Computed values

Task: estimate the PBEsol ΔSCF on r²SCAN+rVV10 geometries result for an O atom (bonded to O and Si of the surface) of reacted atomic O (turned into HO2 (with OH from the slab, on Si)) on α-quartz SiO2(10-10) with 7.6 vicinal ≡Si-OH per nm² (adsorbate coverage of 0.76 per nm²) (remark: its lab check passed, but had no case like this; other products may be lower; less sure, as electrons probably drifted into a level that the hole pulls down).
Answer: O 1s BE (vs. E_vac of the adsorbate-free surface, one-point calibration to experiment) 539.41 eV and ΔE_B(O 1s) relative to the substrate line 1.33 eV

Q: What does HSE06 ΔSCF on r²SCAN+rVV10 geometries give for an O atom (bonded to H and O, and to Hf of the surface; donating an H bond to F) of intact adsorbed H2O2 on F-terminated m-HfO2(-111) (18.3 F nm⁻²) (adsorbate coverage of 0.76 per nm²) (remark: its lab check passed, but had no case like this; the surface is metastable, as it has a lower form; a bond of the surface opens; less sure, as electrons probably drifted into a level that the hole pulls down)?
A: The O 1s BE (vs. E_vac of the adsorbate-free surface, one-point calibration to experiment) is 541.61 eV and the ΔE_B(O 1s) relative to the substrate line is 3.66 eV.

Q: What does HSE06 ΔSCF on r²SCAN+rVV10 geometries give for an O atom (in CH3O; bonded to C, and to Ti of the surface; accepting an H bond from O) of the adsorbed product of the step OH* + MeOH → OMe* + H2O on hydroxylated anatase TiO2(001) surface (4.7 terminal OH/nm²) (adsorbate coverage of 0.78 per nm²) (remark: the real surface's full reconstruction is left out; the product may have lower forms)?
A: The O 1s BE (vs. E_vac of the adsorbate-free surface, one-point calibration to experiment) is 537.00 eV and the ΔE_B(O 1s) relative to the substrate line is 1.24 eV.

Q: What does PBEsol ΔSCF on r²SCAN+rVV10 geometries give for a surface O atom (bonded to 2 Al, and to Zr of the adsorbate; level with the adsorbate-free surface's top heavy atom; one of 3 alike) beside the adsorbed product of the step O-H* + (O)2ZrCl2* → (O)3ZrCl* + HCl (earlier: ZrCl4 binds at O-H and loses Cl as HCl, then the grafted group loses Cl as HCl to another O-H) on hydroxylated α-Al2O3(0001) surface with 15.3 bridging OH groups per nm² (adsorbate coverage of 0.73 per nm²) (remark: its lab check passed, but had no case like this; the product may have lower forms)?
A: The O 1s BE (vs. E_vac of the adsorbate-free surface, one-point calibration to experiment) is 534.39 eV and the ΔE_B(O 1s) relative to the substrate line is 0.05 eV.

Q: What does PBEsol ΔSCF on r²SCAN+rVV10 geometries give for a surface O atom (bonded to H and Ga, and to Zr of the adsorbate; 0.2 Å below the adsorbate-free surface's top heavy atom) beside the adsorbed product of the step O-H* + ZrCp(NMe2)3 → O-Zr(C5H5)(NMe2)2* + HNMe2 on hydroxylated β-Ga2O3(010) at a terminal OH coverage of 5.8 nm⁻² and a bridging OH coverage of 5.8 nm⁻² (adsorbate coverage of 0.73 per nm²) (remark: its lab check passed, but had no case like this; the product may have lower forms)?
A: The O 1s BE (vs. E_vac of the adsorbate-free surface, one-point calibration to experiment) is 537.16 eV and the ΔE_B(O 1s) relative to the substrate line is 1.38 eV.

Task: estimate the r²SCAN ΔSCF on r²SCAN+rVV10 geometries result for an O atom (in C9H21O3Ti; bonded to C and Ti, and to Zr of the surface) of the adsorbed product of the step O-H* + Ti(OiPr)4 → O-Ti(OiPr)3* + iPrOH on OH-terminated m-ZrO2(001) (7.5 bridging OH nm⁻²) (adsorbate coverage of 0.93 per nm²) (remark: its lab check passed, but had no case like this; the product may have lower forms).
Answer: O 1s BE (vs. E_vac of the adsorbate-free surface, one-point calibration to experiment) 536.15 eV, ΔE_B(O 1s) relative to the substrate line 1.13 eV, O 1s CLS in the initial-state approximation, relative to the substrate peak 0.59 eV and final-state contribution to the O 1s core-level shift relative to the substrate peak 0.54 eV

Q: What does HSE06 ΔSCF on r²SCAN+rVV10 geometries give for a surface O atom (bonded to H and Zn, and to Si of the adsorbate; donating an H bond to O; 0.5 Å above the adsorbate-free surface's top heavy atom) beside reacted SiH2I2 (split into SiH2 (on O) and 2 × I (on Zn)) on hydroxyl-covered wurtzite-type ZnO(0001) bearing 5.6 bridge-bonded OH groups per square nanometer (adsorbate coverage of 0.92 per nm²) (remark: its lab check passed, but had no case like this; the slab has an unscreened polarization field; the slab's own field lowers the top's lines by roughly 0.2 eV against the substrate's; other products may be lower)?
A: The O 1s BE (vs. E_vac of the adsorbate-free surface, one-point calibration to experiment) is 535.47 eV and the ΔE_B(O 1s) relative to the substrate line is 2.36 eV.

Q: What does r²SCAN ΔSCF on r²SCAN+rVV10 geometries give for an O atom (in CHO2; bonded to C, and to La of the surface; accepting an H bond from O) of reacted HCOOH (split into CHO2 (on La) and H (on O)) on clean (0001) surface of hexagonal La2O3 (adsorbate coverage of 0.83 per nm²) (remark: its lab check passed, but had no case like this; other products may be lower; a little less sure, as it converged slowly)?
A: The O 1s BE (vs. E_vac of the adsorbate-free surface, one-point calibration to experiment) is 536.40 eV.

Q: What does r²SCAN ΔSCF on r²SCAN+rVV10 geometries give for a surface O atom (bonded to 3 Mo, and to Hf of the adsorbate; 0.1 Å above the adsorbate-free surface's top heavy atom; one of 2 alike) beside intact adsorbed Hf(NEtMe)4 on Mo(110) slab with a p(2×1) array of O adatoms in threefold-coordinated hollows (½ monolayer) (adsorbate coverage of 0.55 per nm²) (remark: its lab check passed, but had no case like this; at best metastable, as a reacted form is lower)?
A: The O 1s binding energy (referenced to the Fermi level, calibrated to one measured line) is 530.54 eV.